1. 5-fold site of α-AlF3(01-12), ligand transfer F* + AlH(CH3)2 → H* + AlF(CH3)2, which hands H to a top Al atom (originally bonded to 5 F), 1.92 nm² supercell: r²SCAN+rVV10 length of the newly formed H-Al bond in the product 1.65 Å